{"compound": "Sc2InGaO6", "space_group": "P-3m1", "method": "DFT-HSE06", "remark": "without LO-TO splitting", "ω_max(Γ) [cm^-1]": 666}